First-principles data

| compound | symmetry | theory | remark | result |
|---|---|---|---|---|
| KCaPu$_{2}$Br$_{8}$ | P2/m, #10 | r2SCAN+U | - | d$_{NN}$(Ca–Br) 2.87 Å; d$_{NN}$(Pu–Br) 2.94 Å; d$_{NN}$(K–Br) 3.20 Å |
| CrMnFe$_{2}$ | P4mm, #99 | DFT-r2SCAN | - | magnetic moment per atom 1.37 μ_B/atom |
| Pt$_{4}$Zn$_{3}$In | I4/mmm, #139 | DFT-r2SCAN | - | imaginary part of the interband dielectric function at 3 eV 11; imaginary part of the interband dielectric function at 5 eV 6.8 |
| La4Mn6O19 | I23 | r2SCAN+U | - | logarithmic volume derivative of the magnetic moment 0.50; bulk modulus 150 GPa |
| CaVNiAs$_{2}$ | I$\bar{4}$m2, #119 | DFT-r2SCAN | metallic, and in good metals electrons carry most of the heat | B/G 2.85; longitudinal wave speed c$_{L}$ 4.42 km/s; transverse sound velocity 2.16 km/s; average acoustic velocity 2.43 km/s; T$_{Debye}$ 274 K; minimum phonon thermal conductivity 0.70 W/(m·K) |
| CaTiWO$_{6}$ | P$\bar{3}$1c, #163 | DFT-r2SCAN | - | DOS effective mass m$_{d}$* of the conduction band 21 mₑ; conduction band effective density of states N$_{c}$ at 300 K 2.5e+21 cm⁻³; ΔE to next CB 0.00 eV; m$_{h}$ 3.3 mₑ; hole DOS effective mass 8.4 mₑ; hole effective density of states (Nv) at 300 K 6.1e+20 cm⁻³ |
| LaIO$_{5}$ | C2/c, #15 | r2SCAN shifted to the HSE06 gap | - | refractive index along the b axis at 589 nm 1.92; refractive index along the c axis at 589 nm 1.94; index of refraction for 589 nm light polarized perpendicular to the bc-plane 1.97 |
| Ti3CSe | Cmcm | DFT-r2SCAN | - | average Bader volume per Ti atom 10.9 Å³; average Bader volume per C atom 13.8 Å³; average Bader volume per Se atom 22.6 Å³ |
| Sr$_{2}$HgP$_{2}$ | Cmc2$_{1}$, #36 | r2SCAN+rVV10 shifted to the HSE06 gap | - | refractive index extrapolated to infinite wavelength 3.08; ε$_{inf}$ 9.46; index of refraction at 589 nm 3.60; long-wavelength birefringence 0.103; optical birefringence at 589 nm 0.078; energy at which direct absorption first reaches 1 per micrometre 1.33 eV |
| Mg$_{2}$TaRh$_{5}$B$_{2}$ | P4/mbm, #127 | DFT-r2SCAN | - | ρλ figure of merit along the worst transport axis 34.3 ×10⁻¹⁶ Ω m² |
| Ca$_{3}$Au$_{2}$Zn$_{2}$P$_{4}$ | P$\bar{3}$m1, #164 | DFT-r2SCAN | - | bulk modulus K 76 GPa |
| Nb$_{14}$WSb | Cmmm, #65 | DFT-r2SCAN | - | ρλ figure of merit along the worst transport axis 16.3 ×10⁻¹⁶ Ω m² |
| MnFe$_{3}$V$_{2}$(PO$_{4}$)$_{6}$ | P1, #1 | DFT-HSE06 | - | magnitude of the largest Fe magnetic moment within atomic spheres 4.00 μ_B; magnitude of the largest Mn magnetic moment within atomic spheres 3.27 μ_B; magnitude of the largest V magnetic moment within atomic spheres 1.59 μ_B |
| C$_{15}$H$_{16}$N$_{2}$ | P$\bar{1}$, #2 | r2SCAN+rVV10 | - | stiffness coefficient c$_{11}$ 19.1 GPa; stiffness coefficient c$_{12}$ 7.6 GPa; stiffness coefficient c$_{13}$ 12.9 GPa; stiffness coefficient c$_{22}$ 18.3 GPa; stiffness coefficient c$_{23}$ 7.1 GPa; stiffness coefficient c$_{33}$ 18.5 GPa |
| TlPdUSe$_{3}$ | Cmcm, #63 | r2SCAN+rVV10 | - | hull distance 0.0 meV/atom; atomization energy per atom 4.48 eV atom⁻¹; density 8.66 g/cm3; formation energy with SOC -0.982 eV atom⁻¹ |
| SrPdPtP | Imm2, #44 | DFT-r2SCAN | - | average Sr Bader charge 1.44 e; average Pd Bader charge -0.39 e; average Pt Bader charge -0.79 e; average P Bader charge -0.26 e |
| Y$_{3}$Pt$_{4}$Ga$_{2}$ | C2/m, #12 | DFT-r2SCAN | - | imaginary part of the interband dielectric function at 0.5 eV 78; imaginary part of the interband dielectric function at 0.75 eV 52; imaginary part of the interband dielectric function at 1 eV 37; imaginary part of the interband dielectric function at 1.25 eV 27; imaginary part of the interband dielectric function at 1.5 eV 20; imaginary part of the interband dielectric function at 2 eV 13 |
| Sc$_{4}$Ag$_{3}$Al | P4/mmm, #123 | DFT-r2SCAN | - | lightness (L*) 74; a* value 4; CIELAB b* (+ yellow, − blue) 3; colour coordinate C* (CIELAB) 5 |
| Cu$_{2}$MgAlTe$_{4}$ | I$\bar{4}$2m, #121 | r2SCAN+rVV10 | - | ρλ figure of merit along the worst transport axis 31.5 ×10⁻¹⁶ Ω m² |
| Sc$_{4}$MgAgIn$_{2}$ | R$\bar{3}$m, #166 | DFT-r2SCAN | - | d$_{NN}$(Sc–Ag) 2.92 Å; d$_{NN}$(Sc–In) 2.98 Å; d$_{NN}$(Sc–Mg) 3.09 Å |
| YPtF$_{7}$ | P2$_{1}$/c, #14 | DFT-r2SCAN | - | electron effective mass m$_{e}$* at 12° from c 3.3 mₑ; electron effective mass at 12° from the normal to the bc plane 11 mₑ; b-axis electron effective mass 16 mₑ |
| AcCrAsO$_{6}$ | C2, #5 | r2SCAN+U | - | ΔE$_{f}$ -2.44 eV atom⁻¹ |
| AgHfO(PO$_{4}$) | C2/c, #15 | DFT-r2SCAN | - | slope of E$_{g}$ versus pressure -4.6 meV/GPa; theoretical band-gap deformation potential dE_g/d ln V 0.41 eV; theoretical dE_g^dir/d ln V 0.41 eV; bulk modulus 90.1 GPa |
| Cs2CaSnF6 | Fm-3m | DFT-r2SCAN | - | hull distance 74 meV/atom; atomization energy per atom 4.35 eV atom⁻¹; density 4.51 g/cm3; formation energy with SOC -3.149 eV atom⁻¹ |